tetragonal Cs2TeCl4I2 in I4/m, neutral Cl_{I}, 36 atoms/cell; HISS; theoretical largest eigenvalue gap in the neighborhood of the Fermi level 2.521 eV; theoretical E_LUMO − E_HOMO 2.521 eV
tetragonal Ru3NbSi2 in P4/mmm, Ta_{Nb}, 1 of 4 replaced; PET-OMAD-S (machine-learned potential); energy of substitution -0.18 eV
rhombohedral GaZnAsS in R3m, (11-20) facet, thickness t = 13.7 Å; SG4 (remark: doubtful: it includes the strain energy of another functional's geometry); γ_surf 0.52 J/m^2
orthorhombic PtK2I2Br2 in Cmmm; DFT-PBEsol; ΔHf -1.14 eV per atom
orthorhombic AlSc2Si2 in Immm, neutral V_{Si}, 40 atoms/cell; optB88-vdW; DOS near EF (about ±0.4 eV) 0.494 states/eV per atom
tetragonal VBa2O4 in I4/mmm, (001) facet, thickness t = 13.3 Å; vdW-DF-cx; DOS near EF (about ±0.2 eV) 0.619 states/eV per atom; spin polarisation of the electronic states near the Fermi level 78.52 %; largest local magnetic moment (spin contribution) 0.640 Bohr magnetons
ilmenite-type ZnSnO3 in R-3, Cd substituting for Sn, 25% Cd; PBEsol+SOC; total spin moment per cell 1.997 Bohr magnetons; largest local magnetic moment (spin contribution) 0.266 Bohr magnetons; largest single-atom μ_orb (magnitude) 0.021 Bohr magnetons
pyrite-type PdN2 in Pa-3; r²SCAN+D3(BJ)-ATM; theoretical E_LUMO − E_HOMO 0.043 eV